DFT results

Zr5Ti7O24 (Pc), O vacancy, site 2a at 0.06 0.34 0.33 / r²SCAN with HSE06 band edges (remark: further charges may be stable) / luminescence band width at 300 K for capture of a hole by the defect with charge +1: 0.63 eV
pre-perovskite PbTiO3 (I4/m), O vacancy, site 8h at 0.26 0.55 0 / r²SCAN with HSE06 band edges / luminescence band width at 300 K for capture of a hole by the defect with charge +1: 0.55 eV
M-LiTa<sub>3</sub>O<sub>8</sub>, O-site F (F<sub>O</sub>), 8f site at (0.15, 0.05, 0.06) / r²SCAN with HSE06 band edges (remark: further charges may be stable) / luminescence band width at 300 K for capture of a hole by the defect with charge 0: 0.70 eV
AlTaO<sub>4</sub> (C2/m), Ta-site vacancy (V<sub>Ta</sub>) / r²SCAN with HSE06 band edges / luminescence band width at 300 K for capture of a hole by the defect with charge -2: 0.69 eV
2H-MoS2 (P63/mmc), Cl on S's site / hybrid DFT (HSE06) (remark: further charges may be stable; The perfect crystal gains by a distortion that a defect or a carrier set off in another calculation, so it is probably unstable at 0 K, and these numbers are for the undistorted form) / luminescence band width at 300 K for capture of a hole by the defect with charge 0: 0.29 eV
Sr3AlP3 (Cmce), C on P's site, site 8f at 0 0.21 0.4 / r²SCAN+rVV10 with HSE06 band edges / emission FWHM at 300 K for electron capture in charge state 0: 0.37 eV
zinc-blende MgSe, Se-site As (As<sub>Se</sub>) / r²SCAN+rVV10 with HSE06 band edges / emission FWHM at 300 K for electron capture in charge state 0: 0.43 eV
K<sub>8</sub>At<sub>5</sub>Br<sub>3</sub> (R-3m), K-site vacancy (V<sub>K</sub>), Wyckoff position 18h (0.16, 0.84, 0.59) / r²SCAN+rVV10 with HSE06 band edges / emission FWHM at 300 K for electron capture in charge state 0: 0.57 eV